Calculated properties

Task: estimate the DFT (PBE) result for BC2P (P2221) (-1.2% uniaxial strain along [100]).
Answer: distance from carbon to the furthest atom in its first coordination sphere 1.836 Å and average transverse strain 0.217 %

Q: What does DFT (PBE) give for MoNbTa₂C₄ (Cm) (+2.4% (001) biaxial strain)?
A: The distance from carbon to the furthest atom in its first coordination sphere is 2.331 Å and the ε⊥ (normal to the (001) plane) is -1.325 %.

Task: estimate the DFT (PBE) result for natrite (Na₂CO₃) (+3% (010) biaxial strain).
Answer: distance from carbon to the furthest atom in its first coordination sphere 1.308 Å and ε⊥ (normal to the (010) plane) -1.516 %

Q: What does DFT (PBE) give for Mo₂Nb₂CN₃ (P2/m) (under uniaxial strain of +2% in the [010] direction)?
A: The distance from carbon to the furthest atom in its first coordination sphere is 2.198 Å and the average transverse strain is -0.474 %.